Computed values

At the PBEsol ΔSCF on r2SCAN+rVV10 geometries level, a C atom (bonded to H and 2 C, and to Ru of the surface; one of 4 alike) of intact adsorbed RuCp2 on uncovered (0001) face of ruthenium (surface coverage 0.99 nm⁻²) (remark: its lab check passed, but had no case like this; partly dissociated, with a bond stretched by over 18%) shows a core-level C 1s binding energy (from the Fermi level, calibrated to one measured line) of 284.24 eV.

At the PBEsol ΔSCF on r2SCAN+rVV10 geometries level, a C atom (in C10H10O3Sc; bonded to H and 2 C; C-C 1.35 to 1.49 Å) of the adsorbed product of the step O-Sc(C5H5)2* + O3 → O-Sc(C5H5)(C5H5O3)* (earlier: ScCp3 binds at O-H and loses Cp as CpH) on SiO2(101) (α-cristobalite, single SiOH: 4.9 nm⁻²) (surface coverage 0.61 nm⁻²) (remark: its lab check passed, but had no case like this; the product may have lower forms) shows a core-level C 1s binding energy (from the vacuum level of the adsorbate-free surface, calibrated to one measured line) of 289.17 eV.

At the HSE06 ΔSCF on r2SCAN+rVV10 geometries level, a surface C atom (bonded to 3 Si, and to C of the adsorbate; 0.1 Å above the adsorbate-free surface's top heavy atom) beside intact adsorbed acetic acid on non-passivated (11-20) surface of 4H-SiC (surface coverage 0.93 nm⁻²) (remark: at best metastable, as a reacted form is lower) shows a core-level C 1s binding energy (from the vacuum level of the adsorbate-free surface, calibrated to one measured line) of 289.14 eV and a core-level C 1s binding-energy shift (relative to the substrate's own line) of 1.24 eV.

According to PBEsol ΔSCF on r2SCAN+rVV10 geometries, a C atom (bonded to 3 H and N; one of 4 alike) of intact adsorbed SiMe2(NMe2)2 on bare Al(111) (coverage 0.91 per nm²) (remark: its lab check passed, but had no case like this; the hole is probably overscreened in this small cell) has a core-level C 1s binding energy (from the Fermi level, calibrated to one measured line) of 286.31 eV.

According to PBEsol ΔSCF on r2SCAN+rVV10 geometries, a C atom (bonded to N and 3 C; C-N 1.48 Å, C-C 1.52 to 1.53 Å) of intact adsorbed SiH2(NHtBu)2 on bare (100)-oriented silicon surface with asymmetric dimers in a primitive (2×2) pattern (surface coverage 0.42 nm⁻²) (remark: its lab check passed, but had no case like this; at best metastable, as a reacted form is lower) has a core-level C 1s binding energy (from the vacuum level of the adsorbate-free surface, calibrated to one measured line) of 291.40 eV.

At the r2SCAN ΔSCF on r2SCAN+rVV10 geometries level, a C atom (bonded to 3 H and C) of intact adsorbed acetic acid on bare zinc-blende ZnS(110) (coverage 0.82 per nm²) (remark: its lab check passed, but had no case like this) shows a core-level C 1s binding energy (from the vacuum level of the adsorbate-free surface, calibrated to one measured line) of 291.17 eV.

According to PBEsol ΔSCF on r2SCAN+rVV10 geometries, a C atom (bonded to 3 H and C; one of 3 alike) of intact adsorbed tBuOH on Ir(111) surface with a 1/4 ML (2×2) oxygen overlayer in fcc hollow sites (surface coverage 0.98 nm⁻²) (remark: its lab check passed, but had no case like this; the hole is probably overscreened in this small cell) has a core-level C 1s binding energy (from the Fermi level, calibrated to one measured line) of 284.40 eV.

At the r2SCAN ΔSCF on r2SCAN+rVV10 geometries level, a C atom (in C2H5; bonded to 2 H and C, and to Al of the surface) of reacted ZnEt2 (split into C2H5Zn (on O) and C2H5 (on Al)) on bare, unpassivated amorphous Al2O3 (surface coverage 0.90 nm⁻²) (remark: its lab check passed, but had no case like this; one small patch, and a learned potential made the glass; other products may be lower) shows a core-level C 1s binding energy (from the vacuum level of the adsorbate-free surface, calibrated to one measured line) of 288.95 eV.

According to HSE06 ΔSCF on r2SCAN+rVV10 geometries, a C atom (bonded to 2 H and 2 C) of intact adsorbed Si(nPr)(OMe)3 on (001)-oriented anatase TiO2 after surface hydroxylation (4.7 × 10¹⁴ terminal OH groups/cm²) (surface coverage 0.78 nm⁻²) (remark: its lab check passed, but had no case like this; the real surface's full reconstruction is left out) has a core-level C 1s binding energy (from the vacuum level of the adsorbate-free surface, calibrated to one measured line) of 290.08 eV.

According to PBEsol ΔSCF on r2SCAN+rVV10 geometries, a C atom (in C2H5; bonded to 2 H and C, and to Zn of the surface) of the adsorbed product of the step ZnEt2 → ZnEt* + Et* on bare wurtzite ZnO(10-10) surface (surface coverage 0.75 nm⁻²) (remark: its lab check passed, but had no case like this; the product may have lower forms) has a core-level C 1s binding energy (from the vacuum level of the adsorbate-free surface, calibrated to one measured line) of 288.35 eV.

According to RPBE ΔSCF on r2SCAN+rVV10 geometries, a C atom (bonded to H, 2 C and Hf; one of 7 alike) of intact adsorbed Hf(MeCp)2Me(OMe) on uncovered (110) face of molybdenum (surface coverage 0.65 nm⁻²) (remark: its lab check passed, but had no case like this; partly dissociated, with a bond stretched by over 18%; at best metastable, as a reacted form is lower) has a core-level C 1s binding energy (from the Fermi level, calibrated to one measured line) of 284.71 eV.

According to r2SCAN ΔSCF on r2SCAN+rVV10 geometries, a C atom (bonded to 2 H, O and C; C-O 1.47 Å, C-C 1.50 Å; one of 3 alike) of intact adsorbed Si(OEt)4 on fluorinated monoclinic HfO2(-111), with 18.3 F per nm² (coverage 0.76 per nm²) (remark: its lab check passed, but had no case like this; the surface is metastable, as it has a lower form; a bond of the surface opens) has a core-level C 1s binding energy (from the vacuum level of the adsorbate-free surface, calibrated to one measured line) of 293.49 eV.

At the PBEsol ΔSCF on r2SCAN+rVV10 geometries level, a C atom (in C6H6N; bonded to N and 2 C) of reacted aniline (split into C6H6N (on Si) and H (on N)) on bare β-Si3N4(10-10) (coverage 0.76 per nm²) (remark: its lab check passed, but had no case like this; other products may be lower; less sure, as electrons probably drifted into a level that the hole pulls down) shows a core-level C 1s binding energy (from the vacuum level of the adsorbate-free surface, calibrated to one measured line) of 292.28 eV.

At the HSE06 ΔSCF on r2SCAN+rVV10 geometries level, a C atom (in C9H17HfN2; bonded to 3 H and N; 2.7 Å above the adsorbate-free surface's top heavy atom; one of 2 alike) of reacted HfCp(NMe2)3 (split into C9H17HfN2 (on Al and N) and C2H6N (on Al)) on bare AlN(10-10) (coverage 0.59 per nm²) (remark: its lab check passed, but had no case like this; other products may be lower) shows a core-level C 1s binding energy (from the vacuum level of the adsorbate-free surface, calibrated to one measured line) of 290.37 eV.

According to PBEsol ΔSCF on r2SCAN+rVV10 geometries, a C atom (in C6H18N3Zr; bonded to 3 H and N; one of 6 alike) of the adsorbed product of the step O-H* + Zr(NMe2)4 → O-Zr(NMe2)3* + HNMe2 on hexagonal La2O3(0001) hydroxylated to 10.0 OH groups/nm² (surface coverage 0.83 nm⁻²) (remark: its lab check passed, but had no case like this; one of several forms of this termination; the surface is metastable, as it has a lower form; the product may have lower forms; a little less sure, as it converged slowly) has a core-level C 1s binding energy (from the vacuum level of the adsorbate-free surface, calibrated to one measured line) of 288.90 eV.

According to PBEsol ΔSCF on r2SCAN+rVV10 geometries, a C atom (in C5H7O2, which has no bond to the surface; bonded to O and 2 C; one of 2 alike) of reacted acetylacetone (enol) (split into C5H7O2 (with no bond to the surface) and H (on O)) on hydroxylated MgO(111) substrate with 13.1 × 10¹⁴ bridging OH groups/cm² (surface coverage 1.09 nm⁻²) (remark: other products may be lower; less sure, as electrons probably drifted into a level that the hole pulls down) has a core-level C 1s binding energy (from the vacuum level of the adsorbate-free surface, calibrated to one measured line) of 290.16 eV.

At the r2SCAN ΔSCF on r2SCAN+rVV10 geometries level, a C atom (in C3H9Si; bonded to 3 H and Si; one of 3 alike) of reacted SiMe3Cl (split into C3H9Si (on O) and Cl (on Ga)) on bare β-Ga2O3(010) (coverage 0.73 per nm²) (remark: its lab check passed, but had no case like this; the surface is metastable, as it has a lower form; other products may be lower) shows a core-level C 1s binding energy (from the vacuum level of the adsorbate-free surface, calibrated to one measured line) of 289.81 eV.

At the RPBE ΔSCF on r2SCAN+rVV10 geometries level, a C atom (bonded to H, 2 C and Sc; one of 10 alike) of intact adsorbed ScCp3 on bare Cu(111) (coverage 1.14 per nm²) (remark: its lab check passed, but had no case like this; partly dissociated, with a bond stretched by over 18%; a charge-transfer final state, so the main line may lie higher) shows a core-level C 1s binding energy (from the Fermi level, calibrated to one measured line) of 284.80 eV.

According to r2SCAN ΔSCF on r2SCAN+rVV10 geometries, a C atom (in C2H3O2, which has no bond to the surface; bonded to 2 O and C) of reacted acetic acid (split into C2H3O2 (with no bond to the surface) and H (on N)) on (3NH2 + NH3)/GaN(0001) with one adsorbate on each top-layer Ga (surface coverage 0.95 nm⁻²) (remark: its lab check passed, but had no case like this; the slab has an unscreened polarization field; the slab's own field lowers the top's lines by roughly 0.2 eV against the substrate's; other products may be lower) has a core-level C 1s binding energy (from the vacuum level of the adsorbate-free surface, calibrated to one measured line) of 291.80 eV.

At the r2SCAN ΔSCF on r2SCAN+rVV10 geometries level, a C atom (bonded to 3 H and N; C-N 1.46 Å; one of 2 alike) of intact adsorbed Hf(NEtMe)4 on amorphous InGaZnO4 surface at a coverage of 6.9 OH per nm² (surface coverage 0.43 nm⁻²) (remark: its lab check passed, but had no case like this; one small patch, and a learned potential made the glass; the surface is metastable, as it has a lower form; at best metastable, as a reacted form is lower) shows a core-level C 1s binding energy (from the vacuum level of the adsorbate-free surface, calibrated to one measured line) of 289.84 eV.

At the PBEsol ΔSCF on r2SCAN+rVV10 geometries level, a C atom (in CO; bonded to O, and to 3 Ni of the surface) of the adsorbed product of the step CoCp(CO)2 → Co(C5H5)(CO)* + CO* on uncovered (111) face of nickel (surface coverage 1.20 nm⁻²) (remark: its lab check passed, but had no case like this; the product may have lower forms) shows a core-level C 1s binding energy (from the Fermi level, calibrated to one measured line) of 285.44 eV.

At the r2SCAN ΔSCF on r2SCAN+rVV10 geometries level, a C atom (in C5H5Mg; bonded to H, 2 C and Mg; one of 5 alike) of the adsorbed product of the step O-H* + MgCp2 → O-Mg(C5H5)* + CpH on Ge(100)-(2×1), with one OH and one H on each dimer, and every OH on the same side of the row (coverage 0.78 per nm²) (remark: its lab check passed, but had no case like this; the product may have lower forms) shows a core-level C 1s binding energy (from the vacuum level of the adsorbate-free surface, calibrated to one measured line) of 288.62 eV.

At the HSE06 ΔSCF on r2SCAN+rVV10 geometries level, a C atom (in C3H9Si; bonded to 3 H and Si; C-Si 1.85 Å) of reacted SiMe3Cl (split into C3H9Si (on O) and Cl (on Y)) on Y2O3(111) (bixbyite, fluorinated, bridging F at 3.1 nm⁻²) (surface coverage 0.52 nm⁻²) (remark: its lab check passed, but had no case like this; other products may be lower) shows a core-level C 1s binding energy (from the vacuum level of the adsorbate-free surface, calibrated to one measured line) of 289.01 eV.

At the PBEsol ΔSCF on r2SCAN+rVV10 geometries level, a C atom (bonded to 2 H, C and Al) of intact adsorbed AlEt3 on clean c-TaN(100) with a distorted structure (surface coverage 0.65 nm⁻²) (remark: its lab check passed, but had no case like this; the thin slab distorts; the surface is metastable, as it has a lower form; the slab is probably too thin, so it may be 0.4 eV off; the hole is probably overscreened in this small cell) shows a core-level C 1s binding energy (from the Fermi level, calibrated to one measured line) of 284.49 eV.